{"formula": "Cr4Mn4Ge7", "sg": "No. 139", "xc": "DFT-PBE", "formation energy from the elements [eV atom⁻¹]": 0.06}
{"formula": "CuCl2", "sg": "Fm-3m", "xc": "MACE-MPA-0 (machine-learned potential)", "remark": "doubtful: it includes the strain energy of another functional's geometry", "formation energy from the elements [eV atom⁻¹]": -0.17, "experiment": "CuCl2 (C2/m): formation enthalpy = -220 kJ/mol (298 K)"}
{"formula": "CrFePt2", "sg": "No. 123", "xc": "DFT-PBEsol", "formation energy from the elements [eV atom⁻¹]": -0.21}
{"formula": "HfMoN", "sg": "No. 6", "xc": "PET-OMat-S (machine-learned potential)", "formation energy from the elements [eV atom⁻¹]": -0.87}
{"formula": "Ga5AlN5As", "sg": "No. 8", "xc": "DFT-PBEsol", "formation energy from the elements [eV atom⁻¹]": -0.60}
{"formula": "Zr3Ge3N8", "sg": "No. 44", "xc": "PET-OMat-S+D3(BJ) (machine-learned potential)", "formation energy from the elements [eV atom⁻¹]": -0.75}
{"formula": "Sr2HfSnO6", "sg": "C2/m", "xc": "LAK", "remark": "doubtful: it includes the strain energy of another functional's geometry", "formation energy from the elements [eV atom⁻¹]": -3.19}
{"formula": "TaNbO5", "sg": "No. 12", "case": "C2/m-type order, 100% pairs of dissimilar atoms", "xc": "DFT-PBEsol", "remark": "doubtful: it includes the strain energy of another functional's geometry", "formation energy from the elements [eV atom⁻¹]": -2.69}
{"formula": "WMoO6", "sg": "No. 4", "xc": "DFT-PBEsol", "formation energy from the elements [eV atom⁻¹]": -2.09}
{"formula": "orthorhombic ZnSnN2", "sg": "No. 33", "xc": "WC", "remark": "doubtful: it includes the strain energy of another functional's geometry", "formation energy from the elements [eV atom⁻¹]": -0.07}
{"formula": "Ag4In", "sg": "No. 187", "xc": "DFT-PBEsol", "formation energy from the elements [eV atom⁻¹]": 0.03}
{"formula": "Hf2Zr3Ti3N8", "sg": "P2/m", "xc": "vdW-DF-cx", "formation energy from the elements [eV atom⁻¹]": -2.16}